Simulation summary

Q: What does r²SCAN give for a free-standing 1.63 nm diameter [110] nanowire of CoSi2 (Fm-3m) (63 atoms per repeat, as Co21Si42) (remark: this method missed its lab check on elements' work functions)?
A: The workfunction ϕ is 4.90 eV.

Task: estimate the rev-vdW-DF2 result for adsorbed CHC on the Al-terminated (001) surface of θ-CuAl$_{2}$ (in-plane cell area 1.46 nm²) (remark: the surface itself rearranges; lies above a mixture of thinner and denser layers in rev-vdW-DF2).
Answer: surface work function at 4.1 adsorbates/nm² 4.14 eV and layer-averaged Bader charge of the adsorbates at a surface density of 4.1 nm⁻² -2.42 e

Task: estimate the rev-vdW-DF2 result for the N(CH$_{3}$)$_{2}$/MoSi$_{2}$(110) adlayer (tetragonal, Mo/Si-terminated substrate) (in-plane cell area 1.25 nm²).
Answer: surface work function at 5.6 adsorbates/nm² 3.38 eV and layer-averaged Bader charge of the adsorbates at a surface density of 5.6 nm⁻² -0.44 e

Task: estimate the rev-vdW-DF2 result for surface-bound CN on the (111) facet of rhodium (in-plane cell area 1.01 nm²).
Answer: surface work function at 1.0 adsorbates/nm² 5.66 eV, layer-averaged Bader charge of the adsorbates at a surface density of 1.0 nm⁻² -0.58 e, surface work function at 2.0 adsorbates/nm² 5.87 eV, layer-averaged Bader charge of the adsorbates at a surface density of 2.0 nm⁻² -0.57 e, surface work function at 4.0 adsorbates/nm² 6.24 eV and layer-averaged Bader charge of the adsorbates at a surface density of 4.0 nm⁻² -0.54 e

Task: estimate the r2SCAN+rVV10 result for bare Al(111) following chlorine adsorption, 7.3 × 10¹⁴ cm⁻² Cl added (surface area of 0.83 nm² per cell) (remark: a rebuilt layer, which a real surface needn't reach; this method missed its lab check on level shifts).
Answer: electronic work function 5.28 eV and Δφ vs. the unmodified surface 1.10 eV

Q: What does r2SCAN+rVV10 give for the clean Ru(0001) surface (surface area of 0.76 nm² per cell)?
A: The electronic work function is 5.08 eV.

Q: What does rev-vdW-DF2 give for Cl adlayer on the W(110) surface (in-plane cell area 1.14 nm²)?
A: The surface work function at 7.0 adsorbates/nm² is 4.56 eV, the layer-averaged Bader charge of the adsorbates at a surface density of 7.0 nm⁻² is -0.57 e, the surface work function at 8.8 adsorbates/nm² is 5.02 eV, the layer-averaged Bader charge of the adsorbates at a surface density of 8.8 nm⁻² is -0.54 e, the surface work function at 10.5 adsorbates/nm² is 5.14 eV and the layer-averaged Bader charge of the adsorbates at a surface density of 10.5 nm⁻² is -0.52 e.

Task: estimate the r²SCAN result for a free-standing 0.6 nm diameter [110] nanowire of TiAl (P4/mmm) (indices of the four-atom cell, 5 atoms per repeat, as Al3Ti2) (remark: this method missed its lab check on elements' work functions; magnetic here, unlike the bulk, perhaps spuriously).
Answer: workfunction ϕ 4.20 eV

Task: estimate the r2SCAN+rVV10 result for pseudomorphic cobalt on iron (110) (film thickness of 2 monolayers).
Answer: electronic work function (EWF) 4.92 eV, shortest bond from the contact layer to a substrate Fe atom 2.43 Å, Bader charge per atom in the first layer -0.05 e, absolute value of the Hirshfeld-projected spin moment per atom, top layer 1.95 μB and d-band center (ε$_{d}$) of the topmost layer relative to E$_{F}$ -1.96 eV

Q: What does r2SCAN+rVV10 give for pseudomorphic Os on bare ZrN(100) (3 monolayers)?
A: The electronic work function (EWF) is 4.43 eV, the shortest bond from the contact layer to a substrate N atom is 2.09 Å, the Bader charge per atom in the first layer is -0.28 e, the absolute value of the Hirshfeld-projected spin moment per atom, top layer is 0.11 μB and the d-band center (ε$_{d}$) of the topmost layer relative to E$_{F}$ is -1.79 eV.

Task: estimate the r2SCAN+rVV10 result for pseudomorphic W on Rh(110) (2 monolayers) (remark: the slab's magnetism may be an artefact).
Answer: electronic work function (EWF) 4.48 eV, shortest bond from the contact layer to a substrate Rh atom 2.66 Å, Bader charge per atom in the first layer 0.52 e, absolute value of the Hirshfeld-projected spin moment per atom, top layer 0.14 μB and d-band center (ε$_{d}$) of the topmost layer relative to E$_{F}$ 0.06 eV

Task: estimate the r²SCAN result for a freestanding 0.41-nm-diameter nanowire oriented along the [110] direction of TaP (I4$_{1}$md, tetragonal) (modeled as a periodic Ta$_{2}$P$_{2}$ cell of 4 atoms) (remark: this method missed its lab check on elements' work functions; magnetic here, unlike the bulk, perhaps spuriously).
Answer: workfunction ϕ 4.52 eV

Q: What does rev-vdW-DF2 give for an adlayer of MoCp on Mo/N-terminated β-Mo2N(001) (in-plane cell area 1.62 nm²) (remark: lies above a mixture of thinner and denser layers in rev-vdW-DF2)?
A: The surface work function at 1.2 adsorbates/nm² is 3.75 eV, the layer-averaged Bader charge of the adsorbates at a surface density of 1.2 nm⁻² is -0.03 e, the surface work function at 2.5 adsorbates/nm² is 3.55 eV and the layer-averaged Bader charge of the adsorbates at a surface density of 2.5 nm⁻² is -0.01 e.

Task: estimate the rev-vdW-DF2 result for CH$_{2}$CHCH$_{2}$-covered Al/Ni-terminated NiAl(110) (in-plane cell area 0.94 nm²).
Answer: surface work function at 1.1 adsorbates/nm² 4.38 eV, layer-averaged Bader charge of the adsorbates at a surface density of 1.1 nm⁻² -0.70 e, surface work function at 2.1 adsorbates/nm² 4.02 eV, layer-averaged Bader charge of the adsorbates at a surface density of 2.1 nm⁻² -0.58 e, surface work function at 3.2 adsorbates/nm² 3.77 eV and layer-averaged Bader charge of the adsorbates at a surface density of 3.2 nm⁻² -0.56 e

Q: What does RPBE on rescaled r2SCAN geometries give for a substrate-free layer, 0.98 nm thick, parallel to the (100) plane of PtAl (P2$_{1}$3, cubic) (8 atomic planes, top and bottom Al/Pt-terminated and truncated 0.92 Å above the next Al/Pt plane) (remark: this method missed its lab check on elements' work functions)?
A: The workfunction ϕ is 4.39 eV.

Task: estimate the rev-vdW-DF2 result for an adlayer of WCp on Si-terminated tetragonal WSi2(112) (in-plane cell area 1.66 nm²).
Answer: surface work function at 0.6 adsorbates/nm² 4.09 eV, layer-averaged Bader charge of the adsorbates at a surface density of 0.6 nm⁻² 0.24 e, surface work function at 1.2 adsorbates/nm² 3.78 eV, layer-averaged Bader charge of the adsorbates at a surface density of 1.2 nm⁻² 0.18 e, surface work function at 1.8 adsorbates/nm² 3.59 eV and layer-averaged Bader charge of the adsorbates at a surface density of 1.8 nm⁻² 0.15 e

Q: What does r2SCAN+rVV10 give for initially bare RuAl(110), after adsorbing 1.0 Br per nm² (1.00 nm² cell) (remark: r2SCAN+rVV10's magnetism here may be an artefact; this method missed its lab check on level shifts)?
A: The electronic work function is 4.89 eV and the Δφ vs. the unmodified surface is 0.06 eV.

Task: estimate the rev-vdW-DF2 result for a layer of adsorbed F atoms on Ni/Si-terminated NiSi(010) (lattice parameters b < a < c) (in-plane cell area 1.16 nm²).
Answer: surface work function at 0.9 adsorbates/nm² 5.17 eV, layer-averaged Bader charge of the adsorbates at a surface density of 0.9 nm⁻² -0.88 e, surface work function at 3.5 adsorbates/nm² 5.63 eV, layer-averaged Bader charge of the adsorbates at a surface density of 3.5 nm⁻² -0.87 e, surface work function at 6.9 adsorbates/nm² 6.32 eV and layer-averaged Bader charge of the adsorbates at a surface density of 6.9 nm⁻² -0.85 e

Q: What does r2SCAN+rVV10 give for one antimony atom on free-standing graphene with a six-atom hole (one ring) whose 6 rim atoms each carry one fluorine atom (landing site, 72 atoms in the sheet supercell)?
A: The E$_{vac}$ − E$_{F}$ on the atom's side is 4.39 eV.

Task: estimate the r2SCAN+rVV10 result for pseudomorphic Ag on Re(0001) (2 monolayers).
Answer: electronic work function (EWF) 4.62 eV, shortest bond from the contact layer to a substrate Re atom 2.91 Å, Bader charge per atom in the first layer -0.03 e, absolute value of the Hirshfeld-projected spin moment per atom, top layer 0.00 μB and d-band center (ε$_{d}$) of the topmost layer relative to E$_{F}$ -4.55 eV

Q: What does rev-vdW-DF2 give for free-standing monolayer 1H-NbS2 with two S vacancies, one in each face and as close as they can be (supercell containing 46 atoms, periodic in-plane)?
A: The work function is 6.10 eV.

Q: What does rev-vdW-DF2 give for an adlayer of N(CH3)2 on Al-terminated Al3Ta(110) (1.4 nm² cell)?
A: The surface work function at 5.7 adsorbates/nm² is 3.41 eV.

Task: estimate the rev-vdW-DF2 result for NH adsorbed on Ru/Si-terminated CsCl-type RuSi(110) (in-plane cell area 0.97 nm²) (remark: the surface itself rearranges).
Answer: surface work function at 10.3 adsorbates/nm² 3.19 eV, layer-averaged Bader charge of the adsorbates at a surface density of 10.3 nm⁻² -1.26 e, surface work function at 12.3 adsorbates/nm² 2.54 eV, layer-averaged Bader charge of the adsorbates at a surface density of 12.3 nm⁻² -1.29 e, surface work function at 14.4 adsorbates/nm² 2.91 eV and layer-averaged Bader charge of the adsorbates at a surface density of 14.4 nm⁻² -1.27 e

Q: What does r²SCAN give for a freestanding 0.44-nm-diameter nanowire oriented along the [111] direction of RhAl (Pm$\bar{3}$m, cubic) (modeled as a periodic Al$_{3}$Rh$_{3}$ cell of 6 atoms) (remark: this method missed its lab check on elements' work functions; magnetic here, unlike the bulk, perhaps spuriously)?
A: The workfunction ϕ is 4.70 eV.